Calculated properties

Crystal  Case  Method  Remark  Energy cost of removal at the easiest site found, with any ligands abstracted from the surface [eV]
4H polytype SiC(11-20), adsorbed O coverage 3.7 nm⁻² on the initially clean surface  removal of one surface atom as SiO(g), in-plane supercell area: 1.07 nm2  HSE06//r2SCAN+rVV10  not checked against measurements; a lower structure may exist; a rebuilt layer, which a real surface needn't reach; an upper bound  6.35
Ge(100)-(2×1), with one OH and one H on each dimer, and every OH on the same side of the row, after replacing 3.1 OH per nm² by F  removal of one surface atom as GeF2(g), 1.28 nm² cell  r2SCAN+rVV10  not checked against measurements; an upper bound  3.85
initially bare diamond(100), with symmetric dimers (2×1), after adsorbing 7.9 HF per nm²  removal of one surface atom as CF4(g), in-plane supercell area: 1.01 nm2  RPBE//r2SCAN+rVV10  not checked against measurements; an upper bound; r2SCAN+rVV10's magnetism here may be an artefact  7.17
H-covered Au(100) at a coverage of 5.9 H atoms/nm², starting from the clean surface  removal of one surface atom as AuH(g), in-plane supercell area: 1.34 nm2  r2SCAN+rVV10  not checked against measurements; an upper bound  3.17
Br-covered InP(110) at a coverage of 2.7 Br atoms/nm², starting from the clean surface  removal of one surface atom as InBr3(g), in-plane supercell area: 1.47 nm2  r2SCAN+rVV10  not checked against measurements; a rebuilt layer, which a real surface needn't reach; an upper bound  5.22
AlN(0001) surface precovered with 3/4 ML OH and 1/4 ML H2O atop Al, with 8.0 HF per nm² then adsorbed  removal of one surface atom as AlF3(g), in-plane supercell area: 1.00 nm2  r2SCAN+rVV10  not checked against measurements; a rebuilt layer, which a real surface needn't reach; an upper bound; the polar slab has an unscreened field; the starting surface has a lower form  5.01
initially unpassivated silicon (111), 2×2 adatom model with rest atoms, after adsorbing 5.2 chlorine atoms per nm²  removal of one surface atom as SiCl2(g), in-plane supercell area: 1.53 nm2  RPBE//r2SCAN+rVV10  not checked against measurements; a rebuilt layer, which a real surface needn't reach; an upper bound  2.48
GaN(0001), with NH2 on three in four of the top Ga atoms and NH3 on the rest, after adsorbing 1.9 HCl per nm²  removal of one surface atom as NH3(g), 1.05 nm² cell  RPBE//r2SCAN+rVV10  not checked against measurements; a rebuilt layer, which a real surface needn't reach; an upper bound; the polar slab has an unscreened field  0.14
initially bare Nb(110), after adsorbing 3.3 Br per nm²  removal of one surface atom as Nb(g), 0.92 nm² cell  RPBE//r2SCAN+rVV10  not checked against measurements; an upper bound  7.31
single layer of MoS2 in which 2.9 sulfur atoms per nm² have each been exchanged for 2 O  removal of one surface atom as SO2(g), in-plane supercell area: 1.40 nm2  HSE06//r2SCAN+rVV10  not checked against measurements; a rebuilt layer, which a real surface needn't reach; an upper bound; this coverage is unstable against its neighbours, or a lower structure was missed  0.09
TiO2-terminated tetragonal SrTiO3 (001), bare before modification, with 2.5 O/nm² substituted by 2 F each  removal of one surface atom as SrF2(g), in-plane supercell area: 1.21 nm2  RPBE//r2SCAN+rVV10  not checked against measurements; an upper bound  2.90
surface formed by adsorbing HBr on bare GaAs(110) at an areal density of 2.2 nm⁻²  removal of one surface atom as GaBr3(g), in-plane supercell area: 1.35 nm2  HSE06//r2SCAN+rVV10  not checked against measurements; an upper bound  2.67
fluorinated TiO2 anatase (001) carrying 4.7 atop F per square nanometre, after each of 1.6 O per square nanometre was replaced by 2 F  removal of one surface atom as TiF4(g), in-plane supercell area: 1.28 nm2  RPBE//r2SCAN+rVV10  not checked against measurements; a rebuilt layer, which a real surface needn't reach; an upper bound  2.55
originally bare (1-102) face of alpha-Al2O3 after uptake of 6.6 HBr molecules per square nanometer  removal of one surface atom as H2O(g), in-plane supercell area: 1.22 nm2  RPBE//r2SCAN+rVV10  not checked against measurements; a rebuilt layer, which a real surface needn't reach; an upper bound  1.65
F-covered Ru(10-10) at a coverage of 8.7 F atoms/nm², starting from the clean surface  removal of one surface atom as RuF5(g), in-plane supercell area: 0.92 nm2  RPBE//r2SCAN+rVV10  not checked against measurements; an upper bound; its electronic state is in doubt; r2SCAN+rVV10's magnetism here may be an artefact  5.22
initially bare bixbyite Y2O3(111), after adsorbing 4.6 HCl per nm²  removal of one surface atom as H2O(g), 1.94 nm² cell  RPBE//r2SCAN+rVV10  not checked against measurements; a rebuilt layer, which a real surface needn't reach; an upper bound  0.91
initially bare CoSi2(111), ending in a Si-Co-Si trilayer, after adsorbing 0.9 O per nm²  removal of one surface atom as Co(g), 1.10 nm² cell  r2SCAN+rVV10  not checked against measurements; an upper bound  5.56
initially bare NbN(100), after replacing 2.6 N per nm² by 3 Cl each  removal of one surface atom as NbCl5(g), 0.78 nm² cell  RPBE//r2SCAN+rVV10  not checked against measurements; an upper bound  2.89
(100) surface of Si0.5Ge0.5, reconstructed p(2×2) with buckled dimers and initially bare, after adsorbing 8.2 H per square nanometre  removal of one surface atom as SiH2(g), in-plane supercell area: 1.23 nm2  rev-vdW-DF2//r2SCAN+rVV10  not checked against measurements; a rebuilt layer, which a real surface needn't reach; an upper bound; one random arrangement of the alloy  4.33